formula & case & theory & remark & result \\
\hline
ZrO$_2$ in the tetragonal P42/nmc structure with Ca replacing 6.25% of the cations, charge-balanced by vacancies on 3.12% of the O sites & clamped to the polar phase's (001) plane at 0% biaxial strain, in its own lowest orientation, one quasi-random Zr30Ca2O62 cell & r2SCAN+rVV10 & this method missed its lab check; the tetragonal cell is distorted, and is tetragonal only on average & ⟨ε^S⟩, static relative permittivity 32.4; static ε$_{zz}$ at fixed strain (z along both the film normal and the fourfold axis) 29.0; minimum principal value of the static relative permittivity tensor at fixed strain 27.0; middle eigenvalue of the static dielectric tensor at fixed strain 31.1; largest principal static dielectric constant at fixed strain 39.3 \\
a (001) superlattice of perovskite SrZrO3 and BaZrO3 & 1 and 1 cation planes in turn, stress-free, space group P21/m, pseudocubic axes a ≤ b, single domain at 0 K and fixed strain & DFT (LDA) & not checked against measurements & mean static relative permittivity 38.7; static ε$_r$ normal to the layers 40.0; ε$_s$ along a 37.8; static ε$_r$ along b 38.2; static dielectric tensor component ε$_{cc}$ 40.0 \\
Sc,H-codoped polar orthorhombic HfO$_2$ (Pca2₁) with Sc on 6.25% of cation sites and H on 3.12% of anion sites & stress-free, one quasi-random Hf30Sc2O62H2 cell & r2SCAN+rVV10 & - & ⟨ε^S⟩, static relative permittivity 20.6; κ along the long axis a (static, fixed strain) 18.4; clamped static relative permittivity along b 21.8; static dielectric tensor component ε$_{33}$ at fixed strain, with 3 along the polar axis c 21.6 \\
Al-substituted m-phase ZrO$_2$ (P21/c) with an Al cation fraction of 12.5% and a compensating O-vacancy fraction of 3.12% & clamped to the polar phase's (111) plane at +2% biaxial strain, in its own lowest orientation, one quasi-random Zr28Al4O62 cell & DFT-PBEsol & not checked against measurements & ⟨ε^S⟩, static relative permittivity 21.3; clamped out-of-plane static dielectric constant, long axis tilted ~55° and 2-fold axis ~55° from the film normal, the normal lying within the obtuse angle 22.1; mean high-frequency relative permittivity 5.22; minimum principal value of the static relative permittivity tensor at fixed strain 17.7; middle eigenvalue of the static dielectric tensor at fixed strain 22.3; largest principal static dielectric constant at fixed strain 24.0 \\
tetragonal (P42/nmc) HfO2 with Lu on 6.25% of the cation sites and compensating vacancies on 1.56% of the O sites & clamped to the polar phase's (001) plane at -2% biaxial strain, in its own lowest orientation, one quasi-random Hf30Lu2O63 cell & DFT-PBEsol & the same calculation in r2SCAN+rVV10 missed its lab check & ⟨ε^S⟩, static relative permittivity 41.3; ε$_⊥$ at constant strain (4-fold axis in-plane) 53.9; minimum principal value of the static relative permittivity tensor at fixed strain 20.6; middle eigenvalue of the static dielectric tensor at fixed strain 44.6; largest principal static dielectric constant at fixed strain 58.7 \\
monoclinic Hf$_{0.5}$Zr$_{0.5}$O$_2$ (P21/c) alloyed with Y and W at 6.25% and 3.12% of the metal sites, respectively & stress-free, one quasi-random Zr15Hf14Y2WO64 cell & DFT-r2SCAN & - & ⟨ε^S⟩, static relative permittivity 19.6; minimum principal value of the static relative permittivity tensor at fixed strain 15.9; middle eigenvalue of the static dielectric tensor at fixed strain 20.4; largest principal static dielectric constant at fixed strain 22.4 \\
tetragonal P42/nmc ZrO$_2$ co-doped with Y on 6.25% of cation sites and H on 3.12% of anion sites & stress-free, one quasi-random Zr30Y2O62H2 cell & DFT-r2SCAN & the same calculation in r2SCAN+rVV10 missed its lab check & ⟨ε^S⟩, static relative permittivity 51.9; minimum principal value of the static relative permittivity tensor at fixed strain 19.2; middle eigenvalue of the static dielectric tensor at fixed strain 65.7; largest principal static dielectric constant at fixed strain 70.8 \\
a (111) superlattice of perovskite CaTiO3 and CaZrO3 & 3 and 1 cation planes in turn, stress-free, space group P21/c, pseudocubic axes a ≤ b ≤ c, single domain at 0 K and fixed strain & DFT (LDA) & the same calculation in r2SCAN+rVV10 missed its lab check; r2SCAN+rVV10 overestimates undoped CaTiO3's permittivity & mean static relative permittivity 96.0; static ε$_r$ normal to the layers 87.6; ε$_s$ along a 95.0; static ε$_r$ along b 96.5; static dielectric tensor component ε$_{cc}$ 96.5 \\